Task: estimate the HSE06 hybrid DFT result for Ti on Hf's site next to a vacancy of O in monoclinic HfO2 in P21/c (charge -2, spin 1, on the O site with 4 Hf at a mean 2.20 Å, about C1 symmetry, nucleus: Hf with 6 O at 2.05 to 2.26 Å, 3.25 Å from the atom with the most spin) (remark: hardly checked against measurements for such a metal; the isotropic part lacks core polarization).
Answer: ¹⁷⁷Hf Fermi contact hyperfine interaction -8.16 MHz and ¹⁷⁷Hf dipolar HFC A_dip (A∥ = A_iso + 2A_dip) 0.86 MHz